{"formula": "wurtzite gallium nitride", "case": "Ca–P complex (Ca_Ga–P_N), net spin moment: 0 μB for charge +3, 1 μB for charge +2, metastable defect configuration for charge +3", "xc": "HSE06 hybrid DFT", "remark": "it has rearranged away from the named sites; one charge is never the lowest (negative U); the same atoms are lower as another defect; such values missed their lab check", "relaxation energy (charge +3, from the geometry of charge +2) [eV]": 0.53, "Huang Rhys factor (charge +3, from the geometry of charge +2)": 15, "effective phonon energy (charge +3, along the +3/+2 configuration coordinate) [meV]": 28, "relaxation energy (charge +2, from the geometry of charge +3) [eV]": 0.59, "Huang Rhys factor (charge +2, from the geometry of charge +3)": 17, "effective phonon energy (charge +2, along the +3/+2 configuration coordinate) [meV]": 28}